Simulation summary

PET-OMAD-S (machine-learned potential) gives rhombohedral Mg₄ZnS₅ (space group R3m) an elastic constant C44 of 15.59 GPa, a Poisson's ratio ν_H in the Hill approximation of 0.352, a v_L (polycrystal) of 5.874 km s⁻¹, a v_t (polycrystal) of 2.804 km s⁻¹ and a θ_D^el of 335.8 K. MN12-SX gives Na2PdBr6 (space group R-3) (on the lattice of Na2PdCl6) a computed VBM–CBM gap of 1.62 eV. DFT-PBEsol predicts that orthorhombic FrKMnF₅ (space group Pmmm) (remark: doubtful) has an electron effective mass m* of 8.58 m0. r2SCAN+D3(BJ) gives Hf2ZrTiSe8 (space group P2) (+0.8% biaxial strain in the (100) plane) a computed VBM–CBM gap of 0.42 eV. r2SCAN+D3(BJ) gives orthorhombic C₂Cl₄N₃P (space group Cmcm) (at 8 GPa) (remark: without LO-TO splitting) a highest Γ-point phonon frequency of 1586 cm-1. DFT (LDA) predicts that CoAl (space group R-3m) has a density of states within about 0.2 eV of the Fermi energy of 0.914 states/eV per atom, a ⟨v_F⟩ of 3.374 10⁵ m/s, a spin polarisation in the vicinity of the Fermi level of -29.14 %, a largest local magnetic moment (spin contribution) of 0.635 μ_B and a total energy with respect to the P213 structure of 205.1 meV per atom. DFT-HSE06 gives tetragonal LaAlO (space group P4/nmm) (+2% biaxial strain in the (001) plane) a density of states within about 0.2 eV of the Fermi energy of 0.393 states/eV per atom. DFT-r2SCAN gives trigonal CuCoNiSn₂ (space group P3m1) a computed VBM–CBM gap of 0.00 eV.